Simulation summary

| Crystal | Space group | System | Method | Result |
|---|---|---|---|---|
| Na4P2Se6 | C2/m, monoclinic | - | r2SCAN+rVV10 | net magnetic moment μ 0.0 μB per atom |
| OsHf7O16 | P1, triclinic | (111)-oriented surface | r2SCAN | γ_surf 1.4 J m-2 |
| K2Ni2Si2O7 | C2/m | (100) surface | r2SCAN+U | γ_surf 0.5 J m-2 |
| Bi3Sn2Ti9K | C2/m, monoclinic | - | r2SCAN+rVV10 | formation energy -0.4 eV/atom |
| Al5FeZr3 | P-3m1, trigonal | (10-12)-oriented surface | r2SCAN | γ_surf 1.9 J m-2 |
| Hf6Sc5N12 | C2/m, monoclinic | - | r2SCAN, from the elastic constants | polycrystalline P-wave velocity VP 7.20 km/s; polycrystalline transverse sound velocity 4.37 km/s; ΘD (elastic) 631 K |
| Cu2HfI6 | Pc | - | DD-r2SCANH with spin-orbit coupling | DD-r²SCANH direct–fundamental gap difference Eg,dir − Eg 0.08 eV |
| Ir3CoMo4 | Pmm2, orthorhombic | - | r2SCAN | G-modulus 154 GPa; modulus of elasticity in tension 393 GPa |